Task: estimate the r2SCAN + transition-state theory with a kT/h prefactor result for an ordinary carbon-carbon bond near the boundary between SiO$_2$ and the polar faces of the 4H polytype of SiC (model 4) (1.1 Å into the 4H-SiC from interface 1, the Si face, (0001), of 4H-SiC against SiO2, total charge 0, reaction: C-C + H2O → C-OH + H-C) (remark: one path at one site in one model; not checked against measurements).
Answer: log10 of the zero-point-corrected forward rate per second (at 125 °C) -27.0, log10 of the zero-point-corrected forward rate per second (at 400 °C) -10.5, log10 of the zero-point-corrected reverse rate per second (at 125 °C) -11.9 and log10 of the zero-point-corrected reverse rate per second (at 400 °C) -1.5

Task: estimate the r2SCAN+rVV10 result for the etch step *Ga + *SbH2 + HBr(g) → *Ga-Br + SbH3(g) (HBr turning SbH2 into SbH3; once the site has reacted with 2 HBr) on bare GaSb(110) (1.58 nm² cell) (remark: the saddle covers only a later part of the step; charges from the smooth valence density).
Answer: Bader charge of the reacting Sb atom at the transition state 0.48 e, Bader charge of the reacting Br atom at the transition state -0.33 e and Bader charge of the reacting H atom at the transition state 0.09 e

Q: What does DD-PBE0 on HSE06 geometries give for the point defect $\mathrm{Ge_{P}}$ in zinc-blende indium phosphide (charge 0, spin 1/2, about C1 symmetry, nucleus: P with 4 In at 2.56 to 2.59 Å, 4.11 Å from the atom with the most spin) (remark: sensitive to the k-mesh; the isotropic part lacks core polarization)?
A: The isotropic ³¹P hyperfine coupling a is 32.7 MHz and the axial ³¹P hyperfine coupling b (A∥ = a + 2b) is 25.3 MHz.

Q: What does optB86b-vdW on r2SCAN geometries give for vacancy-mediated migration of magnesium in trinickel silicide [Pm$\bar{3}$m, cubic] (occupying the Ni lattice site, associated with a missing Ni atom) (remark: not checked against measurements)?
A: The solute-vacancy binding energy (positive if they attract) is 0.24 eV.